- O interstitial at the Σ3 (111)[1-10] symmetric tilt grain boundary in CsCl-type IrAl, one segregated atom for every 0.62 nm² of boundary: RPBE (remark: not checked against measurements; the fracture surfaces are metastable) Rice-Wang embrittlement energy per solute atom, signed negative for embrittlers and positive for cohesion enhancers, solute at its lowest-energy site on either fracture surface -1.06 eV
- Mg at the Cu(111)/Al-terminated wurtzite AlN(0001) coincidence interface, one impurity atom per 0.72 nm², near-coincidence match of 13:9 surface cells, in-plane rotation 13.9°, misfit accommodated by straining AlN -2.2% and -2.2%: r2SCAN (remark: this method missed its lab check; an idealized interface, with no sites tried inside the AlN; the conductor would break within itself first) change in ideal work of separation per segregant atom, Rice-Wang thermodynamic model, segregant on the Cu fracture surface (negative if embrittling) -0.48 eV, areal change in interface separation energy caused by the solute, solute left on the Cu surface -0.11 J/m^2
- Co substituting for Si at the coincidence interface of tetragonal WSi2(110) with Si-terminated 3C-SiC(111), one solute atom per 0.71 nm², matched at 4:9 surface cells, rotated by 0.2°, SiC strained by -1.7% and -2.5%: PBEsol (remark: the same calculation in r2SCAN missed its lab check; an idealized interface, with no sites tried inside the SiC; includes a transfer of charge that parted faces wouldn't have) Rice-Wang embrittlement energy per solute atom, signed negative for embrittlers and positive for cohesion enhancers, solute ending up on the SiC fracture surface 1.45 eV
- Mo at the coherent interface of Ir(111) with Ru(0001), one solute atom per 0.77 nm², matched at 1:1 surface cells, rotated by 0°, Ru strained by 0.5% and 0.5%: r2SCAN (remark: this method missed its lab check; an idealized interface, with no sites tried inside the Ru; the conductor would break within itself first) change in ideal work of separation per segregant atom, Rice-Wang thermodynamic model, segregant on the Ru fracture surface (negative if embrittling) 2.13 eV, areal change in interface separation energy caused by the solute, solute left on the Ru surface 0.44 J/m^2
- Sn segregant at the coincidence interface between Rh(111) and β-Si3N4(0001), one impurity atom per 1.56 nm², near-coincidence match of 25:3 surface cells, in-plane rotation 30°, misfit accommodated by straining Si3N4 2% and 2%: PBEsol (remark: the same calculation in r2SCAN missed its lab check; an idealized interface, with no sites tried inside the Si3N4; the fracture surfaces are metastable; includes a transfer of charge that parted faces wouldn't have) Rice-Wang embrittlement energy per solute atom, signed negative for embrittlers and positive for cohesion enhancers, solute ending up on the Si3N4 fracture surface 0.87 eV
- magnesium at the coincidence-lattice interface between Cu(111) and the C-terminated (-1-1-1) face of cubic 3C-SiC, one impurity atom per 0.72 nm², near-coincidence match of 13:9 surface cells, in-plane rotation 13.9°, misfit accommodated by straining SiC -1.4% and -1.4%: PBEsol (remark: the same calculation in r2SCAN missed its lab check; an idealized interface, with no sites tried inside the SiC; includes a transfer of charge that parted faces wouldn't have) Rice-Wang embrittlement energy per solute atom, signed negative for embrittlers and positive for cohesion enhancers, solute ending up on the SiC fracture surface -1.54 eV
- zirconium at the coincidence-lattice interface of ruthenium (0001) with the nitrogen-terminated (111) face of TiN, one impurity atom per 1.01 nm², near-coincidence match of 16:13 surface cells, in-plane rotation 13.9°, misfit accommodated by straining TiN 0.3% and 0.3%: RPBE (remark: the same calculation in r2SCAN missed its lab check; an idealized interface, with no sites tried inside the TiN) Rice-Wang embrittlement energy per solute atom, signed negative for embrittlers and positive for cohesion enhancers, solute ending up on the TiN fracture surface -0.75 eV
- Mn-on-Co substitutional defect at the Σ9 (221)/[1-10] symmetric tilt GB in CoSi2 (fluorite structure), one segregated atom for every 1.27 nm² of boundary: PBEsol (remark: not checked against measurements; a lower, rearranged form isn't counted; the fracture surfaces are metastable) Rice-Wang embrittlement energy per solute atom, signed negative for embrittlers and positive for cohesion enhancers, solute at its lowest-energy site on either fracture surface -0.50 eV
- Hf at the Σ17 (410)[001] symmetric tilt grain boundary in fcc Cu, one solute atom per 0.79 nm²: PBEsol (remark: only its sign in r2SCAN was checked against measurements) Rice-Wang embrittlement energy per solute atom, signed negative for embrittlers and positive for cohesion enhancers, solute at its lowest-energy site on either fracture surface 1.25 eV
- Ge substituting for Cu at the (211) twin boundary in θ-CuAl2, one segregated atom for every 0.74 nm² of boundary: RPBE (remark: not checked against measurements) Rice-Wang embrittlement energy per solute atom, signed negative for embrittlers and positive for cohesion enhancers, solute at its lowest-energy site on either fracture surface -1.12 eV
- interstitial C atom at the TiN(111)/C54-TiSi2(001) coincidence interface with N termination on the TiN side, one solute atom in 1.38 nm², cells matched 7:19 at the surfaces, in-plane twist 4.2°, TiN strains -3.1% and -3.6%, abc setting ordered shortest to longest: r2SCAN (remark: this method missed its lab check; an idealized interface, with no sites tried inside the TiN; may depend strongly on the coverage; the host has moments that may be an artifact; the conductor would break within itself first; the fracture surfaces are metastable) Rice-Wang embrittlement energy per solute atom, signed negative for embrittlers and positive for cohesion enhancers, solute ending up on the TiSi2 fracture surface -0.56 eV, change in interfacial work of separation ΔW_sep per area, solute on the TiSi2 side after fracture -0.07 J/m^2
- Ag segregant at the Ti-terminated Rh(111)/TiN(111) coincidence interface, one impurity atom per 1.00 nm², near-coincidence match of 16:13 surface cells, in-plane rotation 13.9°, misfit accommodated by straining TiN -0.4% and -0.4%: r2SCAN (remark: this method missed its lab check; an idealized interface, with no sites tried inside the TiN; the conductor would break within itself first) Rice-Wang embrittlement energy per solute atom, signed negative for embrittlers and positive for cohesion enhancers, solute ending up on the TiN fracture surface -0.89 eV, change in interfacial work of separation ΔW_sep per area, solute on the TiN side after fracture -0.14 J/m^2